Calculated properties

We ran DFT-r2SCAN on O8 Ta1 Y1 Zr2 (space group P2/c) and found that its shear modulus is 79 GPa and its Young's modulus is 205 GPa.

When F28 H8 K10 N2 Na1 Rh1 Zn6 (space group P1) is calculated with DFT-HSE06, the theoretical band gap is 4.59 eV.

When the (001) surface of PtVB5As2P4O26 (space group P2) is calculated with DFT-r2SCAN (remark: may be polar), the surface energy is 0.82 J/m2.

We ran DFT-r2SCAN on C1 N1 Ti2 (space group R3̄m) and found that its spread of the superconducting gap over the Fermi surface in r2SCAN, with any correction for spin-orbit coupling is 56 %, its London penetration depth without defects in r2SCAN, with any correction for spin-orbit coupling is 38 nm, its coherence length without defects in r2SCAN, with any correction for spin-orbit coupling is 320 nm, its product of λ and the phonons' mean square energy in r2SCAN, with any correction for spin-orbit coupling is 1208 meV², its logarithmic mean energy of the phonons that couple in r2SCAN, with any correction for spin-orbit coupling is 42.9 meV and its thermodynamic critical field at 0 K is 21 mT.

When ZnN2O2F4 (space group Pmmn) is calculated with r²SCAN+rVV10, the net magnetic moment is 0.00 μB/atom.

When Ga1 O6 Sc1 Te1 (space group P4₂nm) is calculated with DFT-HSE06, the theoretical least direct gap is 3.82 eV and the theoretical band gap with spin-orbit coupling is 3.82 eV.

We ran DFT-HSE06 on Cu1 Sb1 Se1 Te1 (space group P3m1) and found that its theoretical band gap with spin-orbit coupling is 0.83 eV and its energy above competing phases is 37 meV/atom.

We ran DFT-r2SCAN on Hf1 Si1 Ta1 (space group Fmmm) and found that its resistivity times mean free path is 14.7 10⁻¹⁶ Ω m², its resistivity times mean free path, along the best axis is 9.4 10⁻¹⁶ Ω m², its resistivity times mean free path, along the worst axis is 21.1 10⁻¹⁶ Ω m² and its spin polarisation of the current, negative for the minority spin is 0.00 %.